Simulation summary

Rh5ZnGa4 in P4/mmm was studied in r²SCAN, where its reflectivity (450 nm) equals 48 %, its reflectivity (550 nm) equals 47 %, its reflectivity (633 nm) equals 47 % and its reflectivity (650 nm) equals 48 %.

Ti<sub>2</sub>NiSi<sub>2</sub> in C2/m was studied in r²SCAN, where its reflectivity (450 nm) equals 48 %, its reflectivity (550 nm) equals 49 %, its reflectivity (633 nm) equals 51 % and its reflectivity (650 nm) equals 52 %.

Within r²SCAN, MgPd<sub>2</sub>In<sub>6</sub> in C2/m is found to have a reflectivity (450 nm) of 73 %, a reflectivity (550 nm) of 74 %, a reflectivity (633 nm) of 75 % and a reflectivity (650 nm) of 75 %.

orthorhombic DyRu2SiC in Cmcm was studied in r²SCAN, where its reflectivity (450 nm) equals 45 %, its reflectivity (550 nm) equals 49 %, its reflectivity (633 nm) equals 49 % and its reflectivity (650 nm) equals 49 %.

Within r²SCAN, Ca<sub>2</sub>Pt<sub>2</sub>InGe<sub>3</sub> in Cm is found to have a reflectivity (450 nm) of 47 %, a reflectivity (550 nm) of 47 %, a reflectivity (633 nm) of 46 % and a reflectivity (650 nm) of 46 %.

CaCu<sub>3</sub>Zn<sub>2</sub> in P6/mmm was studied in r²SCAN, where its reflectivity (450 nm) equals 60 %, its reflectivity (550 nm) equals 73 %, its reflectivity (633 nm) equals 82 % and its reflectivity (650 nm) equals 82 %.

Ta2RuRh in C2/m was studied in r²SCAN, where its reflectivity (450 nm) equals 56 %, its reflectivity (550 nm) equals 57 %, its reflectivity (633 nm) equals 57 % and its reflectivity (650 nm) equals 58 %.

Zr<sub>5</sub>Ir<sub>6</sub>Zn in Immm was studied in r²SCAN, where its reflectivity (450 nm) equals 47 %, its reflectivity (550 nm) equals 53 %, its reflectivity (633 nm) equals 56 % and its reflectivity (650 nm) equals 56 %.

Ba<sub>2</sub>ZnIn<sub>4</sub>Al<sub>3</sub> in P-4m2 was studied in r²SCAN, where its reflectivity (450 nm) equals 63 %, its reflectivity (550 nm) equals 60 %, its reflectivity (633 nm) equals 58 % and its reflectivity (650 nm) equals 58 %.

TlBa4Bi3O12 in C2/m was studied in r²SCAN, where its reflectivity (450 nm) equals 16 %, its reflectivity (550 nm) equals 13 %, its reflectivity (633 nm) equals 12 % and its reflectivity (650 nm) equals 13 %.

Within r²SCAN, LaZn2 in Imma is found to have a reflectivity (450 nm) of 64 %, a reflectivity (550 nm) of 62 %, a reflectivity (633 nm) of 59 % and a reflectivity (650 nm) of 58 %.

Within r²SCAN, Sc<sub>4</sub>Rh<sub>3</sub>Pd in P4/mmm is found to have a reflectivity (450 nm) of 28 %, a reflectivity (550 nm) of 45 %, a reflectivity (633 nm) of 56 % and a reflectivity (650 nm) of 57 %.

Pd<sub>2</sub>GeAs in Pmc2<sub>1</sub> was studied in r²SCAN, where its reflectivity (450 nm) equals 51 %, its reflectivity (550 nm) equals 55 %, its reflectivity (633 nm) equals 57 % and its reflectivity (650 nm) equals 57 %.

Hf<sub>9</sub>In<sub>2</sub>Ga in P4/mmm was studied in r²SCAN, where its reflectivity (450 nm) equals 53 %, its reflectivity (550 nm) equals 57 %, its reflectivity (633 nm) equals 65 % and its reflectivity (650 nm) equals 65 %.

La4SiTeS2 in P2/m was studied in r²SCAN+rVV10, where its reflectivity (450 nm) equals 27 %, its reflectivity (550 nm) equals 25 %, its reflectivity (633 nm) equals 28 % and its reflectivity (650 nm) equals 29 %.

Within r²SCAN, V3MoMn2 in P4/mmm is found to have a reflectivity (450 nm) of 53 %, a reflectivity (550 nm) of 57 %, a reflectivity (633 nm) of 59 % and a reflectivity (650 nm) of 60 %.

Ag4Au3Zn in C2/m was studied in r²SCAN, where its reflectivity (450 nm) equals 66 %, its reflectivity (550 nm) equals 84 %, its reflectivity (633 nm) equals 87 % and its reflectivity (650 nm) equals 88 %.

Within r²SCAN+rVV10, Sc<sub>4</sub>SbTe<sub>4</sub> in C2/m is found to have a reflectivity (450 nm) of 38 %, a reflectivity (550 nm) of 37 %, a reflectivity (633 nm) of 37 % and a reflectivity (650 nm) of 37 %.

Within r²SCAN, CoPtZn<sub>2</sub> in P4/mmm is found to have a reflectivity (450 nm) of 58 %, a reflectivity (550 nm) of 63 %, a reflectivity (633 nm) of 64 % and a reflectivity (650 nm) of 63 %.

Mo3P2 in Pnma was studied in r²SCAN, where its reflectivity (450 nm) equals 54 %, its reflectivity (550 nm) equals 52 %, its reflectivity (633 nm) equals 53 % and its reflectivity (650 nm) equals 53 %.

Within r²SCAN, Ta<sub>3</sub>B<sub>4</sub> in Immm is found to have a reflectivity (450 nm) of 49 %, a reflectivity (550 nm) of 50 %, a reflectivity (633 nm) of 56 % and a reflectivity (650 nm) of 57 %.

Within r²SCAN, Li<sub>23</sub>Sr<sub>6</sub> in Fm-3m is found to have a reflectivity (450 nm) of 82 %, a reflectivity (550 nm) of 83 %, a reflectivity (633 nm) of 89 % and a reflectivity (650 nm) of 90 %.

Within r²SCAN, PtCuAu in Cmcm is found to have a reflectivity (450 nm) of 56 %, a reflectivity (550 nm) of 65 %, a reflectivity (633 nm) of 65 % and a reflectivity (650 nm) of 65 %.

Mg<sub>5</sub>Au<sub>3</sub>Sn in P6<sub>3</sub>/mcm was studied in r²SCAN, where its reflectivity (450 nm) equals 77 %, its reflectivity (550 nm) equals 81 %, its reflectivity (633 nm) equals 83 % and its reflectivity (650 nm) equals 83 %.

MgPd<sub>7</sub>Sb<sub>2</sub> in I4/mmm was studied in r²SCAN, where its reflectivity (450 nm) equals 56 %, its reflectivity (550 nm) equals 60 %, its reflectivity (633 nm) equals 63 % and its reflectivity (650 nm) equals 64 %.

Y<sub>3</sub>RhPt<sub>2</sub> in Cmmm was studied in r²SCAN, where its reflectivity (450 nm) equals 38 %, its reflectivity (550 nm) equals 47 %, its reflectivity (633 nm) equals 54 % and its reflectivity (650 nm) equals 56 %.

Within r²SCAN, Tl2Cu2SeS3 in C2 is found to have a reflectivity (450 nm) of 24 %, a reflectivity (550 nm) of 30 %, a reflectivity (633 nm) of 34 % and a reflectivity (650 nm) of 35 %.

Ta<sub>4</sub>BSe<sub>5</sub> in C2/m was studied in r²SCAN, where its reflectivity (450 nm) equals 39 %, its reflectivity (550 nm) equals 47 %, its reflectivity (633 nm) equals 46 % and its reflectivity (650 nm) equals 46 %.

Within r²SCAN, La<sub>3</sub>PtIn<sub>11</sub> in P4/mmm is found to have a reflectivity (450 nm) of 63 %, a reflectivity (550 nm) of 70 %, a reflectivity (633 nm) of 71 % and a reflectivity (650 nm) of 70 %.

Within r²SCAN, Cs<sub>2</sub>Au<sub>3</sub>Tl in Pmma is found to have a reflectivity (450 nm) of 46 %, a reflectivity (550 nm) of 47 %, a reflectivity (633 nm) of 47 % and a reflectivity (650 nm) of 47 %.

Within r²SCAN, Y<sub>2</sub>CuGa in P4/mmm is found to have a reflectivity (450 nm) of 49 %, a reflectivity (550 nm) of 50 %, a reflectivity (633 nm) of 55 % and a reflectivity (650 nm) of 56 %.

Pd<sub>2</sub>PtAl<sub>3</sub> in P4/mmm was studied in r²SCAN, where its reflectivity (450 nm) equals 35 %, its reflectivity (550 nm) equals 30 %, its reflectivity (633 nm) equals 80 % and its reflectivity (650 nm) equals 84 %.